Q: What does DFT-r2SCAN give for interstitial O near the interface of amorphous Al2O3 on amorphous InGa3Zn2O8 (0.9 Å into the amorphous InGa3Zn2O8 from interface 2, bonded to 1 Al + 1 Ga + 1 O at charge +2, bonded to 1 Ga + 1 In + 1 Zn at charge -2) (remark: one site in one model; a metastable level in HSE06; the glass itself may hold the carrier; includes a wider rearrangement of the stack; the defect moves or rebonds away from this site; not converged with the cell's size; its depth differs with its charge; the same calculation in HSE06 missed its lab check)?
A: The (0/-1) charge transition level above the VBM of amorphous InGa₃Zn₂O₈ is 0.70 eV and the (-1/-2) charge transition level above the VBM of amorphous InGa₃Zn₂O₈ is 0.46 eV.

Task: estimate the DFT-HSE06 result for oxygen vacancy (V_O) close to the interface between amorphous HfO₂ and amorphous InGa₃Zn₂O₈ (z = 4.0 Å into a-InGa₃Zn₂O₈ (z = 0 at interface 2), bonding neighbors: 1 Ga, 3 In) (remark: one site in one model; one charge is only metastable; the glass itself may hold the carrier; the defect moves or rebonds away from this site; includes a wider rearrangement of the stack; not converged with the cell's size; a lower structure may be missing; this method missed its lab check).
Answer: (+2/+1) charge transition level above the VBM of amorphous InGa₃Zn₂O₈ 3.05 eV, (+2/+1) charge transition level below the CBM of amorphous InGa₃Zn₂O₈ -0.19 eV, (+2/+1) charge transition level above the VBM of amorphous HfO₂ 2.86 eV and (+2/+1) charge transition level below the CBM of amorphous HfO₂ 2.69 eV